Simulation summary

Cu2Bi2SrBaS6 [#38] / GGA-PBEsol / median optical transition energy 4.100 eV / E_mix (ref. BaBiCuS3 and SrBiCuS3, both Cmcm) 2.601 meV atom⁻¹
MoSSe [#58] / rev-vdW-DF2 / median optical transition energy 3.614 eV